## gas-phase dissociation Hf(NMe2)3(NEtMe) → Hf(NMe2)3 + NEtMe
B2GP-PLYP-D3(BJ)//ωB97X-D3(BJ) results
remark: not checked against measurements
bond dissociation energy at 0 K: 4.21 eV

## cleavage of the AsO2–I bond in gas-phase AsO2I
B2GP-PLYP-D3(BJ)//ωB97X-D3(BJ) results
remark: not checked against measurements
bond dissociation energy at 0 K: 1.57 eV

## cleavage of the Si(OSiH3)–F bond in gas-phase SiF(OSiH3)
B2GP-PLYP-D3(BJ)//ωB97X-D3(BJ) results
remark: not checked against measurements
bond dissociation energy at 0 K: 6.49 eV

## gas-phase dissociation TaF4(OSiMe3) → TaF4 + OSiMe3
ωB97M-V//ωB97X-D3(BJ) results
remark: not checked against measurements
bond dissociation energy at 0 K: 5.44 eV

## the gas-phase dissociation SnMe2(OH)2 → SnMe(OH)2 + CH3
PBE0-D3(BJ)//ωB97X-D3(BJ) results
remark: not checked against measurements
bond dissociation energy at 0 K: 2.79 eV

## cleavage of the SiCl2I–Cl bond in gas-phase SiCl3I
CCSD(T)//ωB97X-D3(BJ) results
remark: not checked against measurements
bond dissociation energy at 0 K: 4.53 eV

## gas-phase dissociation SnMe3(NHMe) → SnMe2(NHMe) + CH3
B2GP-PLYP-D3(BJ)//ωB97X-D3(BJ) results
remark: not checked against measurements
bond dissociation energy at 0 K: 2.77 eV

## cleavage of the CH2F–Br bond in gas-phase CH2FBr
ωB97M-V//ωB97X-D3(BJ) results
remark: not checked against measurements
bond dissociation energy at 0 K: 2.88 eV

## gas-phase dissociation In(O)Me → InMe + O
B2GP-PLYP-D3(BJ)//ωB97X-D3(BJ) results
remark: not checked against measurements
bond dissociation energy at 0 K: 3.45 eV

## the gas-phase dissociation InF(OH) → In(OH) + F
B2GP-PLYP-D3(BJ)//ωB97X-D3(BJ) results
remark: not checked against measurements
bond dissociation energy at 0 K: 2.75 eV

## gas-phase dissociation Rh(hfac)(CO) → Rh(CO) + hfac, hfac: hexafluoroacetylacetonato
r²SCAN-D4//ωB97X-D3(BJ) results
remark: not checked against measurements
bond dissociation energy at 0 K: 3.92 eV

## gas-phase dissociation BBr3(py) → BBr2(py) + Br, py: pyridine
ωB97M-V//ωB97X-D3(BJ) results
remark: not checked against measurements
bond dissociation energy at 0 K: 2.94 eV

## cleavage of the SnH3–Br bond in gas-phase SnH3Br
CCSD(T)//ωB97X-D3(BJ) results
remark: not checked against measurements
bond dissociation energy at 0 K: 3.38 eV

## cleavage of the RuH(PF3)2–H bond in gas-phase RuH2(PF3)2
B2GP-PLYP-D3(BJ)//ωB97X-D3(BJ) results
remark: not checked against measurements
bond dissociation energy at 0 K: 2.88 eV

## gas-phase dissociation ZrCpBr2 → ZrCpBr + Br
PBE0-D3(BJ)//ωB97X-D3(BJ) results
remark: not checked against measurements
bond dissociation energy at 0 K: 4.42 eV

## the gas-phase dissociation PHMe → PH + CH3
PBE0-D3(BJ)//ωB97X-D3(BJ) results
remark: not checked against measurements
bond dissociation energy at 0 K: 2.87 eV